Calculations on the surface reaction RuCl4(ads) + B(ads) → RuCl3(ads) + BCl(ads) on Ru(0001) with rev-vdW-DF2 (remark: this method missed its lab check; the saddle is only one stage's, and another may be higher; DFT didn't follow the whole path) yield an activation barrier from the separately adsorbed reactants of 0.64 eV.
With rev-vdW-DF2, we obtain for the reaction MoF* + H* → Mo* + HF* on Si-terminated hexagonal MoSi2(10-11) (remark: this method missed its lab check; the saddle is only one stage's, and another may be higher; DFT didn't follow the whole path) an activation barrier from the separately adsorbed reactants of 2.11 eV.